compound  symmetry  functional  mean Bader charge (Sr) [e]  mean Bader charge (Ca) [e]  mean Bader charge (Pd) [e]  mean Bader charge (Pt) [e]
SrCa2Pd7Pt2  R-3m  DFT (r2SCAN)  1.43  1.39  -0.46  -0.51